Calculated properties

| crystal | symmetry | system | method | result |
|---|---|---|---|---|
| monoclinic CdZnGeO4 | Cm | - | PBE0 | calculated width of the largest electronic gap close to EF 2.905 eV; calculated energy gap between occupied and unoccupied states 2.905 eV |
| tetragonal Sr2Mg4InGa3 | P-4m2 | neutral In antisite on the Ga site (In_Ga) (4-fold site), supercell of 30 atoms | r2SCAN-L | N(E) within ~0.4 eV of EF 0.516 states/eV per atom |